DFT results

crystal, symmetry, system, theory, volume per atom [Å³/atom]
ZrTi3F8, R3m, -, r²SCAN+D3(BJ), 12.0
Hf2TiS4Se2, P3m1, -, r²SCAN+D3(BJ), 22.3
Mg4Au2In, R-3m, -, DFT-r2SCAN, 20.2
Ti4Ni4In2BiSb, I-4, "(001) biaxial strain, ε = -1%", SOGGA11, 18.4